First-principles data

crystal; symmetry; case; theory; remark; result
1,3-dimethylimidazol-2-ylidene adsorbed on amorphous SiO2 with 2.1 OSiMe3 and 2.1 OH per nm²; -; associative (non-dissociative) adsorption at 0.69 nm⁻²; ωB97M-V//r2SCAN+rVV10; "not checked against measurements; distant slab atoms move, so it may depend on the cell's size; one small patch, and a learned potential made the glass; the surface is metastable, as it has a lower form; at best metastable, as a reacted form is lower in r2SCAN+rVV10; a bond of the surface opens"; adsorption energy (negative if bound) -0.75 eV
gaseous Si(NHSiMe3); -; name: (trimethylsilylamido)silicon; B2GP-PLYP-D3(BJ)//ωB97X-D3(BJ); "not checked against measurements; a ground state's spin is unsure"; "AEA 0.25 eV; vertical detachment energy of the anion 0.42 eV"
NH3(ads) → NH2(ads) + H(ads) on Si-terminated NbSi2(10-12); -; -; harmonic transition-state theory on r2SCAN+rVV10//rev-vdW-DF2; the same calculation in rev-vdW-DF2 missed its lab check on barriers; "log10 k_fwd (s⁻¹) at 200 °C 3.4; log10 k_fwd (s⁻¹) at 300 °C 5.0; log10 k_fwd (s⁻¹) at 400 °C 6.2; 300 °C reverse rate constant per site at unit coverages, log10(k/s⁻¹) -3.7; log10 of the probability of reaction per surface impingement from the gas at 300 °C -3.0"
a 3-atom Sb cluster on monolayer WSe2; -; lowest form found, unreacted with the surface; r2SCAN+rVV10; this method missed its lab check; "E_b = [n E_adatom/slab − E_cluster/slab − (n − 1) E_slab]/n 1.68 eV; detachment energy of one atom to an isolated adatom 2.38 eV; E_b/n relative to isolated gas-phase atoms (positive = bound) 1.93 eV"
O atom adsorbed on Mo(110) at an O precoverage of 4.6 nm⁻²; -; 1.75 nm² surface supercell; RPBE//rev-vdW-DF2; "the same calculation in rev-vdW-DF2 missed its lab check on clean surfaces; the clean surface's cell may differ in width"; adsorption energy penalty vs. the clean surface (positive = weaker binding) 0.21 eV
gaseous CH3; -; -; PBE0-D3(BJ); -; "C-L bond length (L bound through H) 1.079 angstrom; intrinsic atomic orbital partial charge on the central carbon -0.59 e; QTAIM charge on the central C -0.12 e"
F⁺ fragment ion production via e⁻ + ZrH2F → ZrH2 + F⁺ + 2e⁻ in the gas phase; -; -; B2GP-PLYP-D3(BJ)//ωB97X-D3(BJ); not checked against measurements; thermodynamic threshold energy at 0 K 24.31 eV
COH* dissociation to CO* + H* over ε-TaN(10-11) with N termination; -; -; optB88-vdW//rev-vdW-DF2; not checked against measurements; reaction energy relative to isolated adsorbed species, without coadsorbate interactions -1.11 eV
reduced-density amorphous InGaZnO4 (ρ = 4.75 g cm⁻³); -; "In atom (with a share of the trapped electrons; neighbours O at 2.02, 2.03 and 2.12 Å; nearest metal Ga at 2.80 Å; 1.83 Å from the defect) at an O vacancy (charge 0; the missing O was bonded to 2 In and 1 Ga; nearest metals In at 1.7 Å, Ga at 1.7 Å, In at 1.8 Å, Zn at 3.4 Å and In at 3.8 Å)"; LAK on r2SCAN geometries; "such values missed their lab check, which had only other elements; a learned potential made the glass"; "¹¹⁵In quadrupolar coupling constant C_Q -236 MHz; electric-field-gradient (EFG) asymmetry η 0.76"
clean W(100) surface; -; one impact of a neutral 15 eV He atom, incident along the normal, on a line that passes 0.90 Å from W at the top and 1.31 Å from W 1.5 Å below the top, slab at 0 K, at the moment of the greatest force on the projectile; DFT-r2SCAN; "not checked against measurements; one trajectory, not a mean"; potential energy change ΔE_pot from the resting slab and far-off projectile 8.92 eV
clean TiN(100) slab; -; Cl atom (bonded to Si) of intact adsorbed Si2Cl6, coverage = 0.86/nm2; r2SCAN ΔSCF on r2SCAN+rVV10 geometries; "its lab check passed, but had no case like this; partly dissociated, with a bond stretched by over 18%; a charge-transfer final state, so the main line may lie higher"; Cl 2p3/2 core-level binding energy relative to E_F (calibrated against one experimental peak) 199.53 eV
ZrC; Fm-3m; Cu interstitial (Cu_i); RPBE on r2SCAN geometries; not checked against measurements; solution energy of Cu relative to bulk Cu 4.96 eV
CaRh2Ge2; I4/mmm; averaged over orientations, single crystal with fully diffuse surfaces; PBEsol + a Boltzmann size-effect model; "not checked against measurements; its bulk resistivity comes from a calculation that missed its lab check"; "resistivity at 295 K for a film thickness of 5 nm 32.0 μΩ-cm; resistivity at 295 K for a film thickness of 10 nm 23.5 μΩ-cm; resistivity at 295 K for a film thickness of 20 nm 18.9 μΩ-cm; resistivity at 295 K for a film thickness of 50 nm 16.0 μΩ-cm"
clean Ru(0001) surface; -; inhibitor layer of dichlorodimethylsilane (bound by SiMe2Cl2 → SiC2H5Cl2* + ½ H2), 1.57 nm² surface unit cell; optB88-vdW//r2SCAN+rVV10; "r2SCAN+rVV10 missed its lab check on layers' densities and losses; a molecule has in effect broken"; "mean reaction energy of the molecules added between 0.6 and 1.3 per nm² -1.18 eV; mean reaction energy of the molecules added between 1.3 and 1.9 per nm² -0.40 eV"
baddeleyite (ZrO2); -; substitutional F on the O site (F_O), charge 0, spin 1/2, on the O site with 3 Zr at a mean 2.09 Å, about C1 symmetry, nucleus: Zr with 7 O at 2.06 to 2.25 Å, 3.41 Å from the atom with the most spin; r2SCAN on HSE06 geometries; "hardly checked against measurements for such a metal; much of the isotropic part may be the PAW potential's error; the isotropic part is numerically unsure by about 3 MHz; the orbital term is left out, and may be large; the isotropic part lacks core polarization; in a test radical the isotropic part was over 25% off the all-electron value"; isotropic component of the ⁹¹Zr hyperfine tensor -3.26 MHz
SrAl2Si2; P-3m1; r2SCAN-relaxed structure; r2SCAN with spin–orbit coupling; -; "ρλ along the a axis at constant λ 113 ×10⁻¹⁶ Ω m²; ρλ along the c axis at constant λ 311 ×10⁻¹⁶ Ω m²; ratio λ/⟨σ⟩ of mean free path to direction-averaged conductivity (constant λ) 144 ×10⁻¹⁶ Ω m²"